{"formula": "intermetallic TiPdNiAl(110) slab", "sg": "F4̄3m", "case": "10.6 Å thin film", "xc": "SevenNet-l3i5 (machine-learned potential)", "surface formation energy [J/m2]": 1.33}
{"formula": "Ti4C3N", "sg": "Pm-3m", "case": "neutral C-on-N antisite, 32-atom cell", "xc": "r²SCAN", "average outward movement of the atoms coordinating the defect site [Å]": -0.003, "displacement d_max of the most displaced host atom [Å]": 0.006}
{"formula": "TiSi₃C₄", "sg": "Amm2", "case": "Nb dopant on a Ti site (Nb_Ti), 1/6 substitution", "xc": "GGA-PBEsol", "energy of substitution [eV]": 1.47}
{"formula": "ordered ZnS₀.₄Se₀.₂Te₀.₄", "sg": "R3m", "case": "neutral Zn vacancy defect (Vac_Zn) (next to 3 S and 1 Se), 40-atom simulation cell, with respect to the elemental phases", "xc": "HSE", "remark": "doubtful: it includes the strain energy of another functional's geometry", "E_form [eV]": 4.14}
{"formula": "ullmannite-type IrSbSe", "sg": "P213", "xc": "r²SCAN", "cell parameter a [Å]": 6.230, "lab value": "a = 6.184 Å (pyrite type, 298 K, ordered)"}
{"formula": "ZrBaSiO₅", "sg": "C2/c", "case": "Lu dopant on a Ba site (Lu_Ba), 1/4 substitution", "xc": "HISS", "theoretical largest energy gap near the Fermi level [eV]": 5.683, "theoretical electronic gap between occupied and empty levels [eV]": 0.105, "net spin magnetic moment per cell [Bohr magnetons]": 1, "largest single-site spin moment (m_max) [Bohr magnetons]": 0.186}
{"formula": "YZn4Ga2", "sg": "Cmmm", "case": "(110) surface, 11.6 Å film", "xc": "GGA-PBEsol", "work function Φ [eV]": 4.46}
{"formula": "intermetallic Ru₄Rh₅", "sg": "I4/mmm", "case": "neutral Rh vacancy defect (Vac_Rh) (next to 6 Rh and 6 Ru), 27-atom host supercell, Rh-rich regime", "xc": "mBEEF", "remark": "doubtful: it includes the strain energy of another functional's geometry", "E_form [eV]": 2.63}
{"formula": "Pt3Ag2", "sg": "P-3m1", "xc": "HSE", "density of electronic states g(E) within roughly 0.4 eV on either side of the Fermi level [states/eV per atom]": 0.519}
{"formula": "KGeTe₃(001) slab", "sg": "P1̄", "case": "6.5 Å thin film", "xc": "LDA", "conduction band minimum below the vacuum level [eV]": 3.65}
{"formula": "TiZr4In", "sg": "P2/m", "xc": "r²SCAN", "θD from elastic constants [K]": 291.9}
{"formula": "intermetallic Mn₅Ir(101̄0) slab", "sg": "P6̄2m", "case": "15.1 Å thin film", "xc": "HISS", "remark": "doubtful: it includes the strain energy of another functional's geometry", "surface formation energy [J/m2]": 2.06}
{"formula": "SnHgCu₂Se₃S", "sg": "Cm", "xc": "AM05", "remark": "doubtful: it includes the strain energy of another functional's geometry", "heat of formation [eV/atom]": -0.27}
{"formula": "RuCoCuAl", "sg": "F-43m", "xc": "r²SCAN", "density of electronic states g(E) within roughly 0.2 eV on either side of the Fermi level [states/eV per atom]": 0.885, "average Fermi velocity [10⁵ m/s]": 2.871, "spin polarization near the Fermi level [%]": -72.58, "largest single-site spin moment (m_max) [Bohr magnetons]": 1.485}
{"formula": "ScRuIn", "sg": "P-62m", "xc": "r²SCAN", "heat of formation [eV/atom]": -0.41}
{"formula": "Cd5HgS3Se3", "sg": "Cm", "xc": "r²SCAN", "average distance between Se and its 4 nearest neighbours [Å]": 2.651}
{"formula": "intermetallic Hf₆MnSn₂", "sg": "P6̄2m", "case": "neutral Sn vacancy defect (Vac_Sn), 27 atoms per supercell", "xc": "rVV10", "density of electronic states g(E) within roughly 0.4 eV on either side of the Fermi level [states/eV per atom]": 0.995}
{"formula": "Ta3Au2", "sg": "I4/mmm", "case": "neutral Au vacancy, 25-atom cell, Ta-rich", "xc": "r²SCAN+SOC", "E_form [eV]": 1.38}
{"formula": "titanium molybdenum silicide Ti₃MoSi₄", "sg": "Pmmm", "xc": "r²SCAN", "cell parameter a [Å]": 3.519, "unit cell dimension b [Å]": 4.364, "c-axis lattice parameter [Å]": 7.508, "ρ [g/cm³]": 5.069, "avg. NN distance rNN [Å]": 2.569, "average distance between Mo and its 12 nearest neighbours [Å]": 2.752}
{"formula": "La2Pd3IrSn4", "sg": "P-4m2", "case": "neutral La vacancy, 30-atom cell, from the pure elements", "xc": "HSE", "remark": "doubtful: it includes the strain energy of another functional's geometry", "E_form [eV]": 4.34}
{"formula": "Rh₃BSn(100) slab", "sg": "I4/mcm", "case": "11.4 Å thin film", "xc": "GGA-PBEsol", "density of electronic states g(E) within roughly 0.2 eV on either side of the Fermi level [states/eV per atom]": 0.425}
{"formula": "intermetallic PdAu₂Sn₄(110) slab", "sg": "C2/m", "case": "11.7 Å thin film", "xc": "r²SCAN+SOC", "work function Φ [eV]": 4.38}
{"formula": "VNbMo2O10", "sg": "P4mm", "xc": "r²SCAN", "cell parameter a [Å]": 6.860, "c-axis lattice parameter [Å]": 4.064}
{"formula": "VGe", "sg": "P213", "case": "(001) surface, 7.2 Å film", "xc": "WC", "density of electronic states g(E) within roughly 0.2 eV on either side of the Fermi level [states/eV per atom]": 0.767}